Calculations on NaFe4Sb12 (P4/mmm) with r²SCAN yield a maximum local magnetic moment of 2.97 μ_B, a saturation magnetization of 0.00 T, a magnitude of the spin polarization at the Fermi level of 0.00 % and an energy by which FM order is favored over the best competing order of -148 meV per magnetic atom. As measured, NaFe4Sb12 (filled skutterudite, Im-3) has an ordered moment of 0.6 μB (powder, for Fe, 2 K, neutron diffraction).

Calculations on FeNi (Fd-3m) with PBEsol yield a maximum local magnetic moment of 2.47 μ_B, a saturation magnetization of 1.73 T, a magnitude of the spin polarization at the Fermi level of 69 % and an energy by which FM order is favored over the best competing order of 17 meV per magnetic atom. When Fe0.5Ni0.5 (alloy, Fm-3m) is measured, the ordered moment is 2.6 μB (for Fe, neutron diffraction and magnetometry). When FeNi (fcc, Fm-3m) is measured, the saturation magnetisation is 1.6 T.

With r²SCAN, we obtain for Cu3O2(BO3) (P2_1/c) a maximum local magnetic moment of 0.92 μ_B, a saturation magnetization of 0.00 T and an energy by which FM order is favored over the best competing order of -76 meV per magnetic atom.

Calculations on Mg6Mo2O9 (P-31m) with HSE06 yield a maximum local magnetic moment of 1.55 μ_B and a saturation magnetization of 0.00 T.

Calculations on CaNdNi6 (P3m1) with r²SCAN (remark: 4f moments left out; the magnetic order is undecided) yield a maximum local magnetic moment of 0.48 μ_B, a saturation magnetization of 0.16 T, a magnitude of the spin polarization at the Fermi level of 44 % and an energy by which FM order is favored over the best competing order of 1 meV per magnetic atom.

With r²SCAN, we obtain for HfMn3Rh3Pd (R-3m) a maximum local magnetic moment of 4.06 μ_B, a saturation magnetization of 1.35 T, a magnitude of the spin polarization at the Fermi level of 19 % and an energy by which FM order is favored over the best competing order of 43.6 meV per magnetic atom.

With r²SCAN, we obtain for ZrTi2Ni3As (Pmm2) (remark: the magnetic order is undecided) a maximum local magnetic moment of 0.63 μ_B, a saturation magnetization of 0.10 T, a magnitude of the spin polarization at the Fermi level of 15 % and an energy by which FM order is favored over the best competing order of 1 meV per magnetic atom.

Calculations on MnFeSn4 (P4/nbm) with r²SCAN yield a maximum local magnetic moment of 3.56 μ_B, a saturation magnetization of 0.00 T, a magnitude of the spin polarization at the Fermi level of 0.00 % and an energy by which FM order is favored over the best competing order of -26 meV per magnetic atom.